Simulation summary

reaction 5/8 Mo3Si(s) + Si2Cl6(g) → 3/8 Mo5Si3(s) + 3/2 SiCl4(g) by r2SCAN+rVV10//rev-vdW-DF2 (remark: not checked against measurements) → ΔE$_{el}$ for the reaction -0.54 eV, Gibbs reaction energy at 200 °C, all gases at 1 bar each -0.81 eV, Gibbs reaction energy at 300 °C, all gases at 1 bar each -0.86 eV, Gibbs reaction energy at 400 °C, all gases at 1 bar each -0.91 eV
an O vacancy near the interface of amorphous SiO2 on amorphous InGaZnO4 (model 2), 1.8 Å into the amorphous SiO2 from interface 1, total charge 0, reaction: Si-Si + H2O → Si-OH + H-Si by r2SCAN meta-GGA (remark: one path at one site in one model; the bonds that change differ from those named; may include a change elsewhere in the stack; more than one step, with one saddle converged; only H's modes are counted, with one too many at the saddle; not checked against measurements) → zero-point energy of the transition state minus that of the reactant state, with hydrogen -0.038 eV, zero-point vibrational energy (ZPVE) correction to the forward barrier height, deuterium case -0.027 eV, zero-point shift of the backward barrier, protium 0.027 eV, zero-point correction to the reverse barrier with deuterium 0.019 eV, zero-point energy contribution to ΔE of reaction, with hydrogen -0.065 eV, ΔE$_{ZPE}$ (reaction, D) -0.046 eV
amorphous InGaZnO4, Zn atom (bonded to 4 O at 1.92 to 2.15 Å), defect-free, quenched sample 1 by r2SCAN meta-GGA (remark: such values missed their lab check; a learned potential made the glass; the sign means little, as η is near 1) → ⁶⁷Zn NQCC (C_Q) 26.4 MHz, quadrupole asymmetry parameter η 0.90
amorphous CaMgSi2O6, reaction Mg-O + H2O → Mg-OH + H-O of one molecule with one Mg-O bond, at one 2.02 Å bond picked for a low transition state and for a low product, with the attacked Mg bonded to 5 O, and the leaving O to 1 Si, 1 Mg and 1 Ca at angles of 88° and 118° to the bond by r2SCAN on r2SCAN+rVV10 geometries (remark: not checked against measurements; a learned potential made the glass; other bonds change too; the search is unsure in glasses with a metal; includes a lasting rearrangement of the glass) → energy of the pre-reaction complex relative to the gas-phase molecule and the bare glass -1.04 eV
single gas-phase pair of neutral F and Au atoms, energetically lowest electronic state obtained by scalar-relativistic r2SCAN → E(HOMO) at a distance of 1.2 Å -5.41 eV, E(HOMO) at a distance of 1.3 Å -5.95 eV, E(HOMO) at a distance of 1.4 Å -6.41 eV, E(HOMO) at a distance of 1.5 Å -6.77 eV, E(HOMO) at a distance of 1.6 Å -7.02 eV, E(HOMO) at a distance of 1.8 Å -7.23 eV
beta-Si$_{3}$N$_{4}$ in P6$_{3}$/m, No. 176, vacancy on the nitrogen sublattice paired with a silicon-on-nitrogen antisite defect, 3-fold Si-coordinated N site (mean distance 1.74 Å) and 3-fold Si-coordinated N site (mean distance 1.74 Å), total magnetic moment 1 μB for q = -1 and 0 μB for q = -2 by HISS (remark: one charge is never the lowest (negative U); such values missed their lab check) → photoluminescence linewidth at 0 K for recombination of a conduction-band electron with the defect in charge state -1 0.50 eV, PL FWHM (0 K, hole capture, initial charge -2) 0.54 eV
hexagonal Ti$_{5}$Si$_{3}$ in P6$_{3}$/mcm, No. 193, geometry optimized at the r²SCAN level by LAK → Sharvin conductance per unit area through the (0001) plane 0.402 ×10¹⁵ S/m², Sharvin conductance per unit area through the (10-10) plane 0.278 ×10¹⁵ S/m², Sharvin conductance per unit area through the (11-20) plane 0.276 ×10¹⁵ S/m², Sharvin conductance per unit area through the (10-11) plane 0.378 ×10¹⁵ S/m²
gaseous Ni(CO)2(CNMe), name: dicarbonyl(methyl isocyanide)nickel by ωB97M-V//ωB97X-D3(BJ) (remark: not checked against measurements) → vertical electron affinity (VEA) 0.03 eV, adiabatic electron affinity (AEA) 0.40 eV, E(neutral) − E(anion) at the anion's equilibrium geometry 1.00 eV
180° polarization domain wall on (10-10) in wurtzite-structure ZnO, IDB*, zigzag orientation, biaxial strain ε = -2% in the plane normal to [0001] by DFT (PBEsol) (remark: not checked against measurements) → wall energy 183.3 mJ/m², domain-wall motion barrier per unit wall area 302.6 mJ/m², ΔP (across the wall) 188.1 μC cm⁻²
zinc-blende SiGe, vacancy on the silicon sublattice paired with silicon-site gallium, alloy with ordered site occupancy, spin-only moment 0 μ_B at charge state -1, 1 μ_B at charge state -2 by DD-r2SCAN (remark: the same atoms are lower as another defect; the spin is unsure; the pair isn't bound at some charges) → ΔQ in the one-dimensional configuration coordinate diagram (-1/-2) 2.11 amu^½ Å, largest single-atom relaxation between charge states -1 and -2 0.11 angstrom
dissociative attachment process e + PdF$_{4}$ → F⁻ + PdF$_{3}$ in the gas phase by PBE0-D3(BJ)//ωB97X-D3(BJ) (remark: not checked against measurements) → reaction threshold energy from thermochemistry at 0 K -1.59 eV
Ta-doped 2H-MoS$_{2}$ (P63/mmc) with 2% of Mo sites substituted (3.7×10²⁰ cm⁻³), bulk layered material, ordered neutral dopants, lattice constants fixed at pristine r2SCAN+rVV10 values, SOC neglected by TASK on r2SCAN+rVV10 geometries (remark: not checked against measurements) → ratio of free-hole concentration to dopant concentration 1